According to r2SCAN+rVV10, Ba$_2$Sr$_3$Cl$_9$ [Pmmn, No. 59] has a ΔE$_f$ of -2.8 eV/atom.
According to r2SCAN+rVV10, MnNiP [Pnma] has a ΔE$_f$ of -0.7 eV/atom.
At the PBEsol level, TiFeB [Pnma, No. 62] shows a ΔE$_f$ of -0.7 eV/atom.
At the r2SCAN+rVV10 level, K$_2$PtO$_3$ [C2/m, No. 12] (no spin) shows a ΔE$_f$ of -1.2 eV/atom.
At the r²SCAN level, Mg$_2$NbNi$_3$As$_3$ [Imm2, No. 44] shows a ΔE$_f$ of -0.6 eV/atom.
According to r2SCANh, Be4In5Al3S16 [P-1] has a ΔE$_f$ of -1.0 eV/atom.
According to r2SCAN+rVV10, BiCdO$_2$Cl [I4mm, No. 107] has a ΔE$_f$ of -1.4 eV/atom.
At the r2SCAN+rVV10 level, RbBiZrS$_4$ [Pnma, No. 62] shows a ΔE$_f$ of -1.3 eV/atom.
According to r²SCAN, VFe$_3$ [P4$_2$/mnm, No. 136] has a ΔE$_f$ of -0.1 eV/atom.
At the r2SCAN+rVV10 level, Ra$_5$O(O$_2$)F$_6$ [Cm, No. 8] shows a ΔE$_f$ of -3.4 eV/atom.
At the r²SCAN level, ScMg$_2$H$_7$ [I4/mmm, No. 139] shows a ΔE$_f$ of -0.3 eV/atom.
According to r²SCAN, HfTaInC [R3m, No. 160] has a ΔE$_f$ of -0.6 eV/atom.
At the r2SCAN+rVV10 level, TlCuHfTe$_3$ [Cmmm, No. 65] shows a ΔE$_f$ of -0.6 eV/atom.
At the PBEsol level, WCoB [Pnma, No. 62] shows a ΔE$_f$ of -0.5 eV/atom.
According to r²SCAN, LuBiTa$_2$O$_8$ [I-4, No. 82] has a ΔE$_f$ of -2.9 eV/atom.
At the r²SCAN level, cobaltous sulfide [P6$_3$mc, No. 186] shows a ΔE$_f$ of -0.5 eV/atom. In experiments on CoS (P63/mmc), the formation enthalpy is -82.8 kJ/mol.